Calculated properties

Compound  Symmetry  Case  Method  Remark  Result
CdBeSeTe  P3m1, trigonal  (11-20) face, thickness t = 8.3 Å  PBE0@PBE  -  calculated band gap 3.3 eV
NaSnP  P63mc, hexagonal  neutral P_Sn defect, 24-site supercell  rSCAN  doubtful  net spin moment of the cell 0.100 μB; largest spin moment on one atom 0.012 μB
CuPt-ordered GaP0.5As0.5  R3m, rhombohedral  (11-20) face, thickness t = 7.8 Å  PBEsol+D3(BJ)  doubtful: it includes the strain energy of another functional's geometry  surface energy 1.1 J/m²
ordered Cs0.5K0.5Br  R-3m, rhombohedral  (11-20) face, thickness t = 5.0 Å  HSE06 hybrid DFT  -  calculated smallest direct gap 5.082 eV
ZrP2  Pnma, orthorhombic  (010) face, thickness t = 3.5 Å  BLYP  -  calculated band gap 0.0 eV
Ti2Co4AgAl  Cmmm, orthorhombic  -  PET-OMat-S (machine-learned potential)  without LO-TO splitting  highest zone-center phonon 347 cm⁻¹
NiZnSn2  P-3m1  (11-20) surface, 6.2 Å film  GGA-PBEsol  -  mean distance to the nearest neighbour 2.532 Å; distance between the film's outermost nuclei 4.296 Å; shortest distance between two atoms 2.489 Å
Hf2Ti5N7  P-1, triclinic  Sn_Ti defect (site 3 of 3), 1-in-10 replacement  GGA-PBEsol  -  substitution energy 6.6 eV
Al5GaP3As3  P31m, trigonal  -  GGA-PBE  -  formation energy -0.5 eV per atom
ordered Hf1.5Zr1.5CN2  Pm, monoclinic  -  r2SCAN meta-GGA  -  mean distance from Hf to its 6 nearest neighbours 2.297 Å; mean distance from Zr to its 6 nearest neighbours 2.297 Å
Sr2GaTaO6  I4/m  (100) surface, 5.5 Å film  HSE03  -  ionization energy 5.8 eV
CoP  Pnma  (001) surface, 13.7 Å film  GGA-PBEsol  -  work function 5.1 eV
Mo2Co2NiSi4  P3m1, trigonal  (11-20) face, thickness t = 3.7 Å  GGA-PBEsol  -  mean distance to the nearest neighbour 2.275 Å; distance between the film's outermost nuclei 2.434 Å; shortest distance between two atoms 2.222 Å
ordered Sn0.5Si0.5O2  P-421m, tetragonal  (100) face, thickness t = 6.8 Å  GGA-PBE  -  electron affinity 5.7 eV
WC-type TaAs  -  (11-20) face, thickness t = 8.4 Å  GGA-PBE  -  work function 4.3 eV
TiTa  Cmmm  (100) surface, 6.5 Å film  GGA-PBE  -  work function 3.5 eV